Simulation summary

formula; space group; functional; remark; least direct gap by G0W0 from r2SCAN [eV]; excess of the least direct gap over the band gap by G0W0 from r2SCAN [eV]
MgO7S2; P21, monoclinic; G0W0@r2SCAN; -; 10.10; 0.00
TbHTe; P-6m2; G0W0@r2SCAN; 4f levels left out; 2.68; 0.08